Q: What does PBEsol+DMFT give for CuInIrTi [F-43m, cubic] (using the ZrIrCuIn cell parameters)?
A: The largest local d moment surviving at long times in the paramagnet is 0.200 μB, the max. d-shell μ_inst is 1.585 μB and the m*/m_band is 1.134.

Q: What does PBEsol+DMFT give for FeB-type MnB [Pnma] (+1.5% uniaxial strain along [010])?
A: The largest local d moment surviving at long times in the paramagnet is 1.161 μB, the max. d-shell μ_inst is 2.179 μB and the m*/m_band is 3.008.

Task: estimate the PBEsol+DMFT result for MnRh2In [P4/mmm] (-1% biaxial strain in the (001) plane).
Answer: largest local d moment surviving at long times in the paramagnet 3.989 μB and max. d-shell μ_inst 4.092 μB

Q: What does PBEsol+DMFT give for F2NiO6Te2 [P-3, trigonal] (using the PtTe2O6F2 cell parameters)?
A: The largest local d moment surviving at long times in the paramagnet is 1.869 μB and the max. d-shell μ_inst is 1.912 μB.

Q: What does PBEsol+DMFT give for Ag5NiPt4 [Pmmm, orthorhombic] (using the Co5Pt4Ni cell parameters)?
A: The largest local d moment surviving at long times in the paramagnet is 0.271 μB, the max. d-shell μ_inst is 0.955 μB and the m*/m_band is 1.234.

Task: estimate the PBEsol+DMFT result for MnNiZn6 [Fm-3m, cubic] (remark: not the ground state).
Answer: largest local d moment surviving at long times in the paramagnet 2.270 μB and max. d-shell μ_inst 2.741 μB

Task: estimate the PBEsol+DMFT result for HfNbSe4 [P-3m1].
Answer: largest local d moment surviving at long times in the paramagnet 0.240 μB, max. d-shell μ_inst 1.718 μB and m*/m_band 1.176

Q: What does PBEsol+DMFT give for Na2Nb2Se3S [P3m1]?
A: The largest local d moment surviving at long times in the paramagnet is 0.010 μB and the max. d-shell μ_inst is 1.688 μB.

Task: estimate the PBEsol+DMFT result for CoPt4 [I4/mmm] (-0.8% biaxial strain in the (001) plane).
Answer: largest local d moment surviving at long times in the paramagnet 1.346 μB, max. d-shell μ_inst 1.817 μB and m*/m_band 2.071

Task: estimate the PBEsol+DMFT result for Co4Fe4NiPt [Amm2, orthorhombic] (15 GPa).
Answer: largest local d moment surviving at long times in the paramagnet 1.729 μB and max. d-shell μ_inst 2.328 μB

Task: estimate the PBEsol+DMFT result for Pt3V2 [Immm, orthorhombic] (6 GPa).
Answer: largest local d moment surviving at long times in the paramagnet 0.364 μB, max. d-shell μ_inst 1.931 μB and m*/m_band 1.326

Q: What does PBEsol+DMFT give for AlCuNiPt [Pmmm, orthorhombic]?
A: The largest local d moment surviving at long times in the paramagnet is 0.044 μB, the max. d-shell μ_inst is 0.972 μB and the m*/m_band is 1.231.

Task: estimate the PBEsol+DMFT result for Sr2FeIr4Ge3 [P-4m2] (on the lattice of Ca2FeIr4Ge3).
Answer: largest local d moment surviving at long times in the paramagnet 2.472 μB and max. d-shell μ_inst 2.712 μB

Task: estimate the PBEsol+DMFT result for La3NbSb5 [P63/mcm, hexagonal].
Answer: largest local d moment surviving at long times in the paramagnet 0.227 μB, max. d-shell μ_inst 1.756 μB and m*/m_band 1.076

Task: estimate the PBEsol+DMFT result for VWS3Se [P3m1].
Answer: largest local d moment surviving at long times in the paramagnet 0.501 μB, max. d-shell μ_inst 1.817 μB and m*/m_band 1.488

Task: estimate the PBEsol+DMFT result for vanadium(II) oxide [I-4m2, tetragonal].
Answer: largest local d moment surviving at long times in the paramagnet 2.233 μB and max. d-shell μ_inst 2.552 μB

Task: estimate the PBEsol+DMFT result for Ge2Hf2V [P4/mbm, tetragonal].
Answer: largest local d moment surviving at long times in the paramagnet 0.550 μB, max. d-shell μ_inst 1.973 μB and m*/m_band 1.375

Q: What does PBEsol+DMFT give for AgNiPt [Imma, orthorhombic] (4.5 GPa)?
A: The largest local d moment surviving at long times in the paramagnet is 0.615 μB, the max. d-shell μ_inst is 1.025 μB and the m*/m_band is 3.562.

Q: What does PBEsol+DMFT give for B4CoFe2Ni [Amm2, orthorhombic] (-1% (010) biaxial strain)?
A: The largest local d moment surviving at long times in the paramagnet is 0.583 μB, the max. d-shell μ_inst is 1.767 μB and the m*/m_band is 2.034.

Q: What does PBEsol+DMFT give for ZrNi2Ge [P63/mmc]?
A: The largest local d moment surviving at long times in the paramagnet is 0.067 μB, the max. d-shell μ_inst is 1.016 μB and the m*/m_band is 1.212.

Task: estimate the PBEsol+DMFT result for CoNiSb4V2 [P-3m1, trigonal] (+1.5% (0001) biaxial strain, out-of-plane dimension fixed).
Answer: largest local d moment surviving at long times in the paramagnet 0.866 μB, max. d-shell μ_inst 2.192 μB and m*/m_band 1.653

Q: What does PBEsol+DMFT give for TiCu5As [P4/mmm]?
A: The largest local d moment surviving at long times in the paramagnet is 0.438 μB, the max. d-shell μ_inst is 1.720 μB and the m*/m_band is 1.222.

Task: estimate the PBEsol+DMFT result for Br6CsRuTl [P42/mmc, tetragonal].
Answer: largest local d moment surviving at long times in the paramagnet 1.747 μB and max. d-shell μ_inst 2.142 μB

Q: What does PBEsol+DMFT give for AsMn3 [Cmcm, orthorhombic] (remark: not the ground state)?
A: The largest local d moment surviving at long times in the paramagnet is 3.710 μB and the max. d-shell μ_inst is 3.825 μB.